Computed values

rev-vdW-DF2 run on rearrangement of adsorbed Ta(CH3O)4(NH2) to adsorbed Ta(CH3OH)(CH3O)3(NH) on the N-terminated (10-11) surface of ε-TaN (remark: this method puts whole depositions too far uphill; a bond is so stretched that an adsorbate may be little more than its pieces) finished: reaction energy for separately adsorbed reactants and products = 0.58 eV
HSE run on θ-Al2O3, vacancy–N defect pair (V(Al)–N(O)), charge +1, spin 1/2, on the Al site with 4 O at a mean 1.77 Å and the O site with 3 Al at a mean 1.83 Å, about C1 symmetry, nucleus: O with 4 Al at 1.87 to 2.00 Å, 2.34 Å from the atom with the most spin finished: smallest-magnitude principal value of the ¹⁷O hyperfine tensor = -6.87 MHz, intermediate-magnitude principal value of the ¹⁷O hyperfine tensor = -6.99 MHz, largest-magnitude principal value of the ¹⁷O hyperfine tensor = -20.1 MHz, core contribution to the ¹⁷O Fermi contact term = 3.10 MHz
transition-state theory on HSE06-D3(BJ)//r2SCAN+rVV10 run on bare Si(100) surface, p(2×2) buckled-dimer reconstruction, reaction H2O → OH* + H* (dissociative adsorption), simulation box cross-sectional area: 1.18 nm2 (remark: r2SCAN+rVV10 missed its lab check on barriers; the path was followed in a higher electronic state) finished: base-10 log of the elementary-step rate constant, in s⁻¹, from the adsorbed initial state at 100 °C = 8.6, base-10 log of the elementary-step rate constant, in s⁻¹, from the adsorbed initial state at 200 °C = 9.4, base-10 log of the elementary-step rate constant, in s⁻¹, from the adsorbed initial state at 300 °C = 9.9, base-10 log of the elementary-step rate constant, in s⁻¹, from the adsorbed initial state at 400 °C = 10.2
LAK on r2SCAN geometries run on BP (F-43m) with Ge on 1.56% of the B sites (6.7×10²⁰ cm⁻³), periodic array of neutral dopants, at the undoped r2SCAN lattice, no spin-orbit coupling (remark: not checked against measurements) finished: electron Fermi energy (E_F − E_c) from the unperturbed host band structure at the same carrier concentration = 0.188 eV, DOS(E_F) of the pristine host under equivalent rigid-band electron doping = 5.4e+21 per eV per cm³
ωB97X-D3(BJ) run on the transition state of the gas-phase protolysis Ti(N(CH3)2)3Cp + HCOOH → Ti(N(CH3)2)3(HCOO) + CpH, singlet path finished: bond-breaking Ti···C distance = 2.54 Å, Ti–C Mayer BO (bond being broken) = 0.71, bond-breaking H···O distance = 1.25 Å, H–O Mayer BO (bond being broken) = 0.44, length of the developing titanium–oxygen bond = 2.12 Å, Mayer bond order of the forming Ti-O bond = 0.39
PBE0-D3(BJ)//ωB97X-D3(BJ) run on the gas-phase abstraction Cu(P(CH3)3)(acac) + OH → Cu(CH3C(O)CHC(CH2)O)(P(CH3)3) + H2O, acac: acetylacetonate (remark: the same calculation in ωB97M-V missed its lab check on transition metals' reaction enthalpies) finished: reaction enthalpy ΔH_r (298 K) = -98.1 kJ/mol
HSE run on near-interfacial O_i defect in the SiO2-on-4H-SiC(11-20) structure, amorphous SiO2 layer, 0.0 Å away from interface 1, bonded to 3 silicon atom(s) when the charge is +2 and 2 when it is -2 (remark: one site in one model) finished: total spin moment in charge state 0 = 0.00 μ_B, O–C bond length, the shortest bond of the O atom, in charge state 0 = 1.426 Å, atomic charge of O in the intrinsic atomic orbital basis, charge state 0 = -0.67 e
HSE06 on r2SCAN+rVV10 geometries run on a bilayer of MoSiGeN4 (N-Ge-N-Mo-N-Si-N from the bottom) on MoSi2N4 in AbBcBbA BaAcAaB stacking, sites lettered from the bottom, anions in capitals, strained to a common lattice (remark: not checked against measurements) finished: calculated bandgap energy = 1.5 eV